Calculated properties

When a nanosheet of WSeS is calculated with GFN1-xTB (tight binding) (remark: doubtful: the cell and its end members may not have kept one structure), the ΔE_mix vs. isostructural 2D WSe2 and 2D WS2 is -7.07 meV/atom.

When a nanosheet of W3Se4S2 is calculated with DFT-LDA (remark: doubtful: the cell and its end members may not have kept one structure), the ΔE_mix vs. isostructural 2D WSe2 and 2D WS2 is -2.179 meV/atom.